Simulation summary

1. S-for-Ni substitution at the fluorite NiSi₂ Σ3 (111)[11̄0] STGB, 1 solute atom per 0.88 nm²: RPBE (remark: not checked against measurements; the solute relaxes over 1 Å off that site) lowest segregation energy, referenced to a substitutional site in bulk NiSi₂ (negative values favour segregation) -2.18 eV